With r²SCAN, we obtain for Be4SiAs2Se3 in I-4m2 (temperature: 300, grain: 20) a phonon thermal conductivity κph in the direction where it is highest, from the Boltzmann equation with r2SCAN at 300 K of 88.01 W/(m K), a direction-averaged phonon thermal conductivity of the isotopically pure crystal at 300 K from the Boltzmann transport equation with r2SCAN of 116.97 W/(m K), a four-phonon scattering fraction for heat-carrying modes at 300 K from the Boltzmann transport equation with r2SCAN of 8.0 %, a mean free path above which phonons carry half of the heat at 300 K (Boltzmann transport, r²SCAN) of 141.2 nm, a r2SCAN-BTE κl ∥ a at 300 K of 88.01 W/(m K) and a b-axis lattice thermal conductivity at 300 K from the Boltzmann transport equation with r2SCAN of 88.01 W/(m K).

With r²SCAN, we obtain for the (11-23) surface of Mn2SbTe in P-6m2 a specific surface energy of 0.51 J/m².